Simulation summary

[HSE12] MgIn2ZrN4 (I-42m): minimum optical phonon frequency ω_min at the Γ point (imaginary modes negative) = 140.2 1/cm
[r2SCAN] orthorhombic MgSeO4 (Pmn21): minimum optical phonon frequency ω_min at the Γ point (imaginary modes negative) = 124.5 1/cm, mean phonon thermal conductivity κ_ph at a temperature of 300 K = 5.193 W m⁻¹ K⁻¹, lattice thermal conductivity (κ_xx + κ_yy + κ_zz)/3 at room temperature with one isotope per element = 5.250 W m⁻¹ K⁻¹
[PBEsol] hexagonal SnV3C2 (P63/mmc): minimum optical phonon frequency ω_min at the Γ point (imaginary modes negative) = 54.97 1/cm, phonon-limited basal-plane resistivity at room temperature = 26.27 μΩ cm, phonon-limited resistivity along the c axis at room temperature = 78.14 μΩ cm, dimensionless electron–phonon coupling λ_el-ph = 0.668, conduction-electron mean free path at room temperature = 2.838 nm
[LDA] CaCu5-type Pt5Sr: minimum optical phonon frequency ω_min at the Γ point (imaginary modes negative) = 60.70 1/cm